Computed values

With r2SCAN+rVV10, we obtain for the etch step (*O)2SiF2 + CH3F(g) → (*O)SiF3 + *OCH3 (CH3F breaking the Si-O back bond) on amorphous SiO2 with 4.1 F per nm² (at the Si that starts bonded to F at 1.56, F at 1.58, O at 1.60 and O at 1.61 Å, whose 1.61 Å bond breaks, 1.45 nm² cell) (remark: one patch of a glass that a learned potential made; one site of one small amorphous model; the surface is metastable, as it has a lower form) a length of the new Si-F bond in the product of 1.57 Å and a length of the new O-C bond in the product of 1.44 Å. Calculations on the etch step (*Si)2(*SiH)SiF + HF(g) → (*Si)2SiF2 + *SiH2 (HF breaking the Si-Si dimer bond; biaxially strained by +2%) on (2×1)-reconstructed Si(100) surface with each dimer atom capped by a single H (simulation box with 1.23 nm² in-plane area) with r2SCAN+rVV10 yield a length of the new Si-F bond in the product of 1.60 Å and a length of the new Si-H bond in the product of 1.48 Å.